Calculated properties

We ran HSE06-D3(BJ)//r2SCAN+rVV10 on the etch step (*O)SiF3 + H2O(g) → *OH + SiF3(OH)(g) (H2O breaking the last Si-O back bond; once the site has reacted with 2 HF; the site also has a dative bond to *NH2) on amorphous Si2N2O with 1.7 NH2, 3.4 OH and 3.4 NH per nm² (at the Si that starts bonded to F at 1.64, F at 1.64, F at 1.67, N at 1.74 and O at 1.77 Å, whose 1.77 Å bond breaks, 1.18 nm² cell) (remark: one patch of a glass that a learned potential made; one site of one small amorphous model; the reference surface relaxed to a lower form; the surface is metastable, as it has a lower form) and found that its computed pre-reaction bandgap of the thin slab with surface states is 5.27 eV, its E_HOMO (slab, before reaction, vs. vacuum) is -6.52 eV and its position of the slab's lowest empty level prior to reaction, with the vacuum level set to zero is -1.25 eV. We ran HSE on a Si vacancy near the HfSiO4/Si(001) interface (4.6 Å into the Si from interface 1, the upper (001) face of Si against HfSiO4, at a site bonded to 4 Si) (remark: one site in one model; this method missed its lab check) and found that its one third of the trace of the 29Si hyperfine tensor A, atom with the most spin, charge state +1 is -249.7 MHz. We ran rev-vdW-DF2 on CH2C(C)CC adsorbed on Al/Ru-terminated RuAl(110) (remark: this method missed its lab check) and found that its formation energy relative to CH4(g) and H2(g) is 6.25 eV. We ran DD-PBE0 on HSE06 geometries on Te on P's site next to a vacancy of Ga in zinc-blende GaP [F-43m] (charge -1, spin 1/2, about Cs symmetry, nucleus: P with 3 Ga at 2.31 to 2.33 Å, 3.73 Å from the atom with the most spin, mean of 2 alike) (remark: the isotropic part lacks core polarization) and found that its isotropic hfcc a(³¹P) is 65.9 MHz and its dipolar ³¹P hyperfine coupling T (A∥ = A_iso + 2T) is 13.9 MHz. We ran HSE on a Mg substitutional on Al in wurtzite AlN (net spin 1 μB at charge 0 and 0 μB at charge -1) (remark: such energies were too low in their lab check) and found that its vertical optical emission energy, conduction band to defect, charge 0 before capture is 4.12 eV and its E_opt (vertical), hole photoionization to the valence band from charge 0 is 1.47 eV. When SZn [F-43m, No. 216] (in shear on (111) along [11-2], other stresses relaxed) is calculated with RPBE (remark: not checked against measurements; another distortion may set in much earlier), the engineering shear strain at peak shear stress is 52.5 %. When Pt diffusion via vacancies in AlCTi2 [P6_3/mmc, No. 194] (on Al's site, paired with a vacancy of Al) is calculated with r²SCAN, the transition-state platinum magnetic moment is 0 μB, the relaxation volume at the saddle point is 0.1 Å^3, the closest Pt-Al contact in the saddle-point configuration is 2.52 angstrom and the closest Pt-Ti contact in the saddle-point configuration is 2.74 angstrom. We ran r2SCAN+rVV10//rev-vdW-DF2 on the reaction Ir(EtCp)(cod)* → Ir(cyclo[C(CHCH3)CHCHCHCH])(cod)* + H* on Ir(211) precovered with 1.1 (EtCp) per nm² (1.82 nm² cell, cod: 1,5-cyclooctadiene) (remark: the same calculation in rev-vdW-DF2 missed its lab check on clean surfaces' barriers; the layer rearranges into a higher form than its reference, and a lower one may exist; the search may have missed a lower arrangement of the layer; the clean surface was searched harder than the layer) and found that its difference in gas-referenced transition-state energy between the covered and clean surfaces (covered − clean) is 0.73 eV. When gaseous Cu(dmae)2 (name: bis(2-dimethylaminoethoxo)copper) is calculated with G0W0@ωB97X-D3(BJ)//ωB97X-D3(BJ) (remark: not checked against measurements), the binding energy of occupied level 37 counted down from the HOMO, degenerate levels counted once is 15.9 eV, the binding energy of occupied level 38 counted down from the HOMO, degenerate levels counted once is 16.6 eV, the binding energy of occupied level 39 counted down from the HOMO, degenerate levels counted once is 16.6 eV, the binding energy of occupied level 40 counted down from the HOMO, degenerate levels counted once is 16.7 eV, the binding energy of occupied level 41 counted down from the HOMO, degenerate levels counted once is 19.0 eV and the binding energy of occupied level 42 counted down from the HOMO, degenerate levels counted once is 19.0 eV. We ran RPBE//r2SCAN+rVV10 on the reaction HF(g) → F(surface) + 1/2 H2(g) on initially clean Rh(111) after adsorption of 8.0 F atoms per nm² (0.75 nm² cell) (remark: r2SCAN+rVV10 missed its lab check; r2SCAN+rVV10's magnetism here may be an artefact) and found that its mean ΔE_rxn from zero up to this coverage is 0.59 eV. When the elementary step WOCl4* → WOCl3* + Cl* on the Si termination of tetragonal WSi2(112) at 5.6 nm⁻² I precoverage (1.24 nm² cell) is calculated with r2SCAN+rVV10//rev-vdW-DF2 (remark: the same calculation in rev-vdW-DF2 missed its lab check on clean surfaces' barriers; the layer has a lower arrangement that the search missed; the barrier may be too high, as the path starts above the reactants' lowest state; the saddle has no imaginary mode on a rigid slab; the surface itself rearranges; the layer rearranges into a higher form than its reference, and a lower one may exist; may include a further rebuilding of the surface; any barrier to entering the layer is left out), the energy of the activated complex relative to the reactant in the gas phase is -0.28 eV. When HBr adsorbed on bare Nb(110) (coverage 0.81 per nm², reacted: split into Br (on Nb) and H (on Nb), 1 Br-H bond opened) is calculated with vdW-DF2 (remark: the same calculation in r2SCAN+rVV10 missed its lab check; other products may be lower), the energy of reactive adsorption from the gas phase, negative for exothermic adsorption is -3.26 eV. We ran r2SCAN+rVV10//rev-vdW-DF2 on Mo(C6H6)2* → Mo(C6H6)* + C6H6* on Mo(110) precovered with 4.6 O atoms/nm² (1.75 nm² cell) (remark: the same calculation in rev-vdW-DF2 missed its lab check on clean surfaces' barriers; the path may rise further; any barrier to entering the layer is left out; only an estimate, as no saddle converged) and found that its energy of the activated complex relative to the reactant in the gas phase is -1.48 eV. When the band of the symmetric Si-C stretch of CH3 bonded to Si (mixed with the symmetric Si-O stretch of O bonded to two Si; one mode per cell) at the reacting site before the step O-SiMe3* + SiH2(NEt2)2 → O-SiH2(NEt2)* + SiMe3(NEt2) (earlier: SiMe3(NMe2) binds at O-H and loses NMe2 as HNMe2) on α-cristobalite SiO2(101) with a single-silanol density of 4.9 nm⁻² (1.6 nm² cell) is calculated with r2SCAN+rVV10 (remark: less sure, as it couples to atoms that were held), the relative contribution of the named vibration to the band is 72 %. We ran r2SCAN+rVV10 on the etch step (*Ge)(*GeF)2GeF + HCl(g) → (*Ge)(*GeF)GeClF + *GeHF (HCl breaking the Ge-Ge chain bond) on Ge(110), with one F on each top Ge atom (1.36 nm² cell) and found that its barrier ZPE correction (referenced to the adsorbed initial state) is -0.10 eV, its ZPE correction to the transition-state energy relative to the separated reactants is -0.05 eV, its ZPE correction to E_ads (before reaction) is 0.05 eV and its ZPE correction to the reaction energy (separated reactants → product) is 0.06 eV. We ran r²SCAN on an O atom (bonded to 1 In and 2 Ga at 1.83 to 2.20 Å) in a-InGaO (In:Ga = 1:1) (defect-free, quenched sample 5) (remark: such values missed their lab check; a learned potential made the glass) and found that its oxygen-17 quadrupolar coupling C_Q is 4.88 MHz and its ηQ is 0.40. We ran HISS on a C dangling bond (backed by three C) near the SiO2/diamond(111) interface (0.7 Å into the diamond from interface 1, total charge 0, reaction: C• + HF → C-F + H) (remark: one path at one site in one model; not checked against measurements) and found that its energy of the initial state with respect to the neutral dangling bond plus free HF is -0.04 eV, its TS energy referenced to the separated reactants, neutral dangling bond and gas-phase HF is 3.38 eV, its ΔEFS vs. DB⁰ + HF(g) is 2.10 eV and its ΔE_rxn (separated reactants → separated products) is 2.00 eV. When an unsupported (001) nanosheet comprising 6 cationic layers of antipolar Pbca-Hf0.5Zr0.5O2 (indexed on a 10.0 × 5.2 × 5.1 Å cell, Hf and Zr in alternate planes, bare, doped with 2 N for O and 1 O vacancy per 53 Å² cell, dopants in the middle layers) is calculated with r2SCAN on r2SCAN+rVV10 geometries (remark: not checked against measurements; the doped film is only metastable; includes a lasting rearrangement of the host; includes a rearrangement of a face), the N solution energy E_sol (NH3 as source, H2O as by-product) is 2.983 eV per N and the absolute difference in vacuum-level step between the doped and undoped films is 0.48 eV. We ran GGA-PBEsol on Y-substituted polar orthorhombic HfO2 with Y on 6.25% of cation sites and 1.56% of the O sites vacant to compensate it ((001) film at -2% biaxial strain, one quasi-random Hf30Y2O63 cell, uniform polarization reversal with oxygen crossing the cation planes, through Pbcm) (remark: not checked against measurements) and found that its polarization switching barrier is 142.9 meV per formula unit, its energy offset of the reversed-polarization state from the starting state, without dopant migration is 2.4 meV per formula unit and its spontaneous polarization Ps (half the switched charge along c) is 66.7 μC/cm2. When an added carbon atom in amorphous TaC (mean over cells, at the most stable site) is calculated with r²SCAN (remark: a most stable site has a host atom moved to another place, and a lower one may have been missed; a learned potential made the glass), the d_min(C–host) is 2.10 angstrom and the number of nearest neighbors of C is 5. When a Hf vacancy next to a W substitutional on Hf in m-HfO2 (net spin 0 μB at charge -2 and 1 μB at charge -3) is calculated with DD-r2SCAN (remark: such values missed their lab check), the full width at half maximum of the emission band at 0 K for electron capture at charge -2 is 0.52 eV. We ran B3LYP-D4/C-PCM on the intermediate in the aqueous cleavage of the Si-O bond of SiF3-OPO(OH)2 (a cluster model of phosphosilicate glass) by H3PO4 (3 further explicit waters, etchant at 1 mol/L, associative path; at this point: adduct) and found that its length of the Si–O bond to the leaving group is 1.764 angstrom. When an Al vacancy next to a Si substitutional on Al in θ-Al2O3 (charge -2, C2h symmetry, atom: the defect's Si, with 6 O as neighbours) is calculated with PBEsol at r2SCAN's lattice, the Einstein frequency along the stiffest axis (all other atoms fixed) is 628 cm⁻¹. We ran r2SCAN+rVV10 on the removal of one surface atom as SiBr4(g) on Br-substituted β-Si3N4(10-10) (4.5 N nm⁻² removed from the bare surface, 3 Br added per N removed) (1.32 nm² cell) (remark: not checked against measurements; a rebuilt layer, which a real surface needn't reach; an upper bound) and found that its lowest removal energy found among the sites, with any ligands supplied by the surface is 4.18 eV.